Relaxed structures from a DFT study of a free-standing 0.66 nm thick (0001) film of TaSi2 (P6222); 3 atomic layers

They can include metastable forms, forms that only their symmetry keeps from distorting, and reference structures, such as a clean host or a free molecule. Many lattices were held, and may come from another functional.

A film (6 Si and 3 Ta atoms), relaxed in PBEsol:
9
Lattice="4.7827 0 0 2.3914 4.142 0 0 0 19.4" pbc="T T F"
Si 1.208 0.723 7.446
Si 5.967 3.419 7.446
Ta 3.587 2.071 7.597
Ta 2.391 0 9.7
Si 4.783 1.299 9.7
Si 2.391 2.843 9.7
Ta 1.196 2.071 11.803
Si 3.575 0.723 11.954
Si 3.599 3.419 11.954

A film (6 Si and 3 Ta atoms), relaxed in r2SCAN:
9
Lattice="4.7827 0 0 2.3914 4.142 0 0 0 19.4" pbc="T T F"
Si 1.241 0.734 7.431
Si 5.933 3.408 7.431
Ta 3.587 2.071 7.594
Ta 2.391 0 9.7
Si 4.783 1.29 9.7
Si 2.391 2.852 9.7
Ta 1.196 2.071 11.806
Si 3.541 0.734 11.969
Si 3.633 3.408 11.969
